α-cristobalite SiO2(101) with 4.9 single silanols per nm², band of the O-H stretch of weakly hydrogen-bonded OH bonded to Si (2 modes per cell) at the reacting site before the step O-H* + HfBr4 → O-HfBr3* + HBr, 1.6 nm² cell / rev-vdW-DF2 / avg. bond length (stretching bonds) 0.981 Å